Simulation summary

We ran r²SCAN on triclinic Al2Fe3Si3 (P-1) and found that its density is 5.31 g/cm³, its energy above competing phases is -14 meV/atom and its cohesive energy is 4.69 eV/atom.

We ran r²SCAN on monoclinic Co2NiS4 (C2/m) and found that its largest atomic moment is 1.11 μB, its magnetisation is 0.00 T, its size of the spin polarisation at Fermi level is 0.00 % and its lead of parallel spins over the best other order is -78 meV per magnetic atom.

When triclinic BiO6V2 (P-1) is calculated with r²SCAN+U, the density is 6.02 g/cm³.

When orthorhombic Co4Ge6Mn2Y (Cmmm) is calculated with r²SCAN, the volume is 14.1 Å³ per atom.

When cubic AlPu3 (Pm-3m) is calculated with r²SCAN, the formation energy is -0.32 eV per atom.

When tetragonal In3PdSr (I4mm) is calculated with r²SCAN, the volume is 25.7 Å³ per atom.

When trigonal As2K2Se6Sn (P-3) is calculated with HSE, the calculated least direct gap is 1.65 eV.

When MgPt7 (Fm-3m) is calculated with r²SCAN, the scattering efficiency of the strongest Raman line above 50 cm⁻¹ is 0.0 10⁻⁹ per cm and steradian, the scattering efficiency of all the Raman lines above 50 cm⁻¹, longitudinal ones aside is 0.0 10⁻⁹ per cm and steradian and the highest vibration at Γ, without the longitudinal shift is 269 cm⁻¹.

When C2InTi3 MAX phase is calculated with the RPA on formation and cohesion (on r²SCAN's orbitals), the cohesive energy by the RPA is 5.89 eV per atom.

We ran r²SCAN on cubic AsCuMg (F-43m) and found that its bulk modulus is 87 GPa.

When orthorhombic HfP2S6 (Fdd2) is calculated with HSE, the calculated least direct gap is 3.38 eV.

We ran r²SCAN on trigonal CoCuHf2Sn2 (P3m1) and found that its volume is 18.2 Å³ per atom.